Calculated properties

K2LaSb3O10 (space group Pnn2)
functional: r2SCAN
shear modulus: 55 GPa
elastic modulus: 140 GPa

Ni8CoSn4Te8 (space group P63/mmc)
functional: r2SCAN
volume: 20.1 Å^3/atom

PdAlF5 (space group C2/c), (20-1) surface
functional: r2SCAN
remark: may be polar
specific surface energy: 0.75 J m⁻²

(0001) ordered PtTe₁.₅S₀.₅ surface (space group P3̄m1)
functional: r²SCAN+rVV10
specific surface energy: 0.22 J m⁻²

Tm₂GaSiSe₄ (space group P3̄m1)
functional: r2SCAN
remark: 4f moments left out
magnetization M: 0.00 μ_B/atom

Bi₂Si₂O₇ (space group C2/m)
functional: PBEsol
E_f: -2.14 eV/atom

Ca₁₅Sc(BO₃)(SeO₃)₁₅ (space group P1)
functional: r²SCANh
calculated density: 3.91 g/cm3
E_compound − E_competing phases: 19 meV/atom

(100) NaSiSe₂ surface (space group P2/c)
functional: r²SCAN+rVV10
remark: may be polar
specific surface energy: 0.70 J m⁻²